Simulation summary

| compound | space group | case | functional | ΔEf [eV per atom] |
|---|---|---|---|---|
| CuTl2 | Fm-3m | spin-unpolarized | r2SCAN | 0.20 |
| HfAl2 | Fd-3m | - | r2SCAN | -0.51 |
| MoPTe | R-3m | spin-unpolarized | r²SCAN+D4 | -0.43 |
| La5ScTl2 | P4/mmm | - | r2SCAN | -0.27 |
| Li2Al5Sn | P4/mmm | - | r2SCAN | -0.09 |
| MgNiGe | P4/nmm | - | r²SCAN+rVV10 | -0.34 |
| PdSb5 | P-3m1 | - | LDA | -0.09 |
| CoNiBeSi | F-43m | - | r2SCAN | -0.50 |